DFT results

When orthorhombic Y$_2$AcS$_4$ (Cmcm, no. 63) is calculated with r²SCAN, the shortest Y–S bond length is 2.70 Å and the shortest Ac–S bond length is 2.97 Å. We ran r²SCAN on CaMgAmNbO6 (Pc) and found that its magnitude of the Am spin magnetic moment with spin-orbit coupling is 5.19 Bohr magnetons and its total m$_s$ (with SOC) is 5.84 μB per formula unit. We ran r²SCAN on TiMnNiAl (F-43m) and found that its imaginary dielectric function ε$_2$ (interband only) at 3 eV is 31 and its imaginary dielectric function ε$_2$ (interband only) at 5 eV is 7.5. We ran r²SCAN on orthorhombic ScOF (Pbca, no. 61) and found that its electron effective mass m* is 4.70 m0. When trigonal MgCoTeO$_6$ (P312, no. 149) is calculated with r2SCAN+U, the formation enthalpy is -1.5 eV per atom. We ran r2SCAN+rVV10 on monoclinic KBiHgS$_3$ (P2$_1$/m, no. 11) and found that its mean Bader basin volume V$_{Bader}$ of K is 21.0 Å3, its mean Bader basin volume V$_{Bader}$ of Bi is 23.1 Å3, its mean Bader basin volume V$_{Bader}$ of Hg is 23.3 Å3 and its mean Bader basin volume V$_{Bader}$ of S is 31.5 Å3. We ran r²SCAN on tetragonal BaGaAl$_3$ (I4mm, no. 107) and found that its small-sphere absorption in water over the 400–700 nm range is 10 μm²/μm³ and its small-sphere absorption in water over the 700–1350 nm range is 4.7 μm²/μm³. We ran r2SCAN+rVV10 shifted to the HSE06 gap on trigonal CeHgBr$_6$ (P-31m, no. 162) and found that its n(E ⊥ c) at 589 nm is 2.28 and its refractive index for 589 nm light polarised parallel to the c-axis is 2.45.